a-SiO₂/mostly crystalline HfO₂ interface with a 50/50 Rb/Sr mixed-oxide layer at 10.9×10¹⁴ cations per cm² by r²SCAN with HSE06's opening (remark: a learned potential made the glass; this method failed its lab check) -> calculated slab band-gap energy 3.769 eV
amorphous-SiO₂/mostly crystalline HfO₂ interface with an oxide layer of Be and Y in a 75:25 ratio by r²SCAN with HSE06's opening (remark: a learned potential made the glass) -> calculated slab band-gap energy 5.021 eV